First-principles data

crystal	symmetry	theory	remark	volume [Å³ per atom]
Al3 Bi1 Ga1 P3	Cm	r²SCAN	-	22.9
Ca1 Co1 Ge2 Mn1	I-4m2	GGA-PBEsol	-	16.2
O4 S3 Y4	Amm2	r²SCAN	-	16.9
Ga4 S3 Te3	Cm	rVV10	-	26.3
Bi1 Rh1 Sr1	P2_1/m	PET-OMat-S (machine-learned potential)	-	30.8
Mo5 Pt4	I4/mmm	GGA-PBEsol	-	15.0
In4 Sc5 Zr1	P4/mmm	SevenNet-l3i5 (machine-learned potential)	doubtful: it relaxed to a cell whose proportions differ from the given one's by over 8%	23.2
Ag3 Cu7	Pmmm	PET-OMAD-S (machine-learned potential)	-	12.9